DFT results

Q: What does r2SCAN + T-matrix and Boltzmann transport give for a vanadium dopant on a C site in 4H-SiC (4H phase, V displaced from the quasi-cubic C site into an interstitial-vacancy-like geometry, +3 charge state, without phonon-electron scattering, isotropic average) (remark: this method missed its lab check on dopants that give free carriers; the defect's scattering is probably a little low)?
A: The threshold defect concentration (lowering the lattice thermal conductivity at 300 K by 10%) is 1.9e+18 cm⁻³ and the threshold defect concentration (lowering the lattice thermal conductivity at 300 K by 50%) is 3.4e+19 cm⁻³.